Calculated properties

[hybrid DFT (HSE06)] BeCu2GeS4 (No. 42): computed band gap = 1.73 eV